Computed values

[PBEsol] Ta₂WMn (110) surface [P4/mmm], 8.8 Å film: density of states within about 0.2 eV of the Fermi level = 0.896 states/eV per atom
[WC] Ti₂Mo₂Ru (110) surface [I4/mmm], 6.5 Å film: density of states within about 0.2 eV of the Fermi level = 0.896 states/eV per atom
[LDA] Ca₂BiS (112̄0) surface [R3̄m], 4.0 Å film (remark: doubtful): density of states within about 0.2 eV of the Fermi level = 0.121 states/eV per atom
[r2SCAN] BaIn [Cmcm], (001) surface, 8.2 Å film: density of states within about 0.2 eV of the Fermi level = 0.625 states/eV per atom
[PBEsol] Ta₃Pt₄ (110) surface [I4/mmm], 9.5 Å film: density of states within about 0.2 eV of the Fermi level = 0.610 states/eV per atom
[LDA] Ti₂WNi (110) surface [P4/mmm], 8.8 Å film: density of states within about 0.2 eV of the Fermi level = 1.240 states/eV per atom
[LDA] Hf2SnSe5Te [Cm]: density of states within about 0.2 eV of the Fermi level = 0.196 states/eV per atom
[PBEsol] MnGaB [Cmmm], (110) surface, 8.3 Å film: density of states within about 0.2 eV of the Fermi level = 0.345 states/eV per atom, spin polarisation near the Fermi level = 23.10 %, largest spin moment on one atom = 2.307 μB
[r2SCAN] Rh2Si [Pnma], (100) surface, 10.7 Å film: density of states within about 0.2 eV of the Fermi level = 0.736 states/eV per atom
[r2SCAN] Ti₂Ni₃Cu (112̄0) surface [P3̄m1], 4.1 Å film: density of states within about 0.2 eV of the Fermi level = 0.897 states/eV per atom
[SCAN+rVV10] ordered Zr₀.₅Ti₀.₅N (001) surface [I4₁/amd], 6.6 Å film: density of states within about 0.2 eV of the Fermi level = 0.435 states/eV per atom
[r2SCAN] ZrCoNiSn (110) surface [F4̄3m], 11.0 Å film: density of states within about 0.2 eV of the Fermi level = 0.744 states/eV per atom
[PBEsol] SrAuAg2 [R3m], (11-20) surface, 4.7 Å film: density of states within about 0.2 eV of the Fermi level = 0.376 states/eV per atom
[PBEsol] Li, slab model of the (0001) surface, about 15 Å thick: density of states within about 0.2 eV of the Fermi level = 0.523 states/eV per atom
[HSE06] SrIrRh₂Ga₄ (101̄0) surface [R3̄m], 4.8 Å film: density of states within about 0.2 eV of the Fermi level = 0.406 states/eV per atom
[HSE06] Mg₂ScZn [I4/mmm]: density of states within about 0.2 eV of the Fermi level = 0.332 states/eV per atom
[HSE03] Ba₃Mg₂ (101) surface [P4/mmm], 8.4 Å film: density of states within about 0.2 eV of the Fermi level = 1.179 states/eV per atom
[r2SCAN] RhCu₃Al₆ (112̄0) surface [P3m1], 6.2 Å film (remark: doubtful): density of states within about 0.2 eV of the Fermi level = 0.305 states/eV per atom
[rev-vdW-DF2] Sc₂PdCuAl₄ [Amm2]: density of states within about 0.2 eV of the Fermi level = 0.325 states/eV per atom
[r2SCAN] Hf₂B₃ (100) surface [Cmcm], 6.9 Å film: density of states within about 0.2 eV of the Fermi level = 0.511 states/eV per atom
[r2SCAN] PtNi₄CuAl₄ (010) surface [Amm2], 7.6 Å film: density of states within about 0.2 eV of the Fermi level = 0.556 states/eV per atom
[r2SCAN] ScGaAl, slab model of the (001) surface, about 8 Å thick (on the ordered crystal's own axes): density of states within about 0.2 eV of the Fermi level = 0.500 states/eV per atom
[PBEsol] La3PtCu [C2/m]: density of states within about 0.2 eV of the Fermi level = 0.938 states/eV per atom, shear modulus (Hill average) = 17.18 GPa, Young's modulus (Hill average) = 45.91 GPa, Poisson's ratio (Hill average) = 0.337, longitudinal speed of sound in a polycrystal = 2.881 km/s, transverse speed of sound in a polycrystal = 1.430 km/s
[PBEsol] Co₂PdNi₄ (112̄0) surface [R3m], 3.8 Å film: density of states within about 0.2 eV of the Fermi level = 1.538 states/eV per atom, spin polarisation near the Fermi level = -76.67 %, largest spin moment on one atom = 1.981 μB
[HISS+SOC] BaRhPtIn₂ (100) surface [P4/nmm], 4.6 Å film: density of states within about 0.2 eV of the Fermi level = 0.383 states/eV per atom
[PBEsol] CrRu₂Zn [P4/mmm]: density of states within about 0.2 eV of the Fermi level = 0.894 states/eV per atom, mean Fermi velocity = 3.140 10⁵ m/s
[TM] Ag₂Al (010) surface [P2₁/m], 8.9 Å film: density of states within about 0.2 eV of the Fermi level = 0.308 states/eV per atom
[r2SCAN+SOC] MgY4Te5 [I4/m], (100) surface, 9.6 Å film: density of states within about 0.2 eV of the Fermi level = 0.505 states/eV per atom
[PBEsol+SOC] UPb₂ [Cmmm]: density of states within about 0.2 eV of the Fermi level = 1.854 states/eV per atom, largest spin moment on one atom = 2.126 μB, largest orbital moment on one atom, in size = 2.624 μB
[HSE06] MnNi2, (001) film, about 11 Å thick ({100} on the underlying cubic axes), with Fe for the outermost Mn: density of states within about 0.2 eV of the Fermi level = 0.324 states/eV per atom, spin polarisation near the Fermi level = -28.09 %, largest spin moment on one atom = 3.861 μB
[HLE17] Ca₂BiAs [P4/mmm] (remark: doubtful): density of states within about 0.2 eV of the Fermi level = 0.442 states/eV per atom, mean Fermi velocity = 7.651 10⁵ m/s
[r2SCAN] CoPtNi₂ (100) surface [I4/mmm], 9.0 Å film: density of states within about 0.2 eV of the Fermi level = 1.046 states/eV per atom, spin polarisation near the Fermi level = -74.02 %, largest spin moment on one atom = 2.121 μB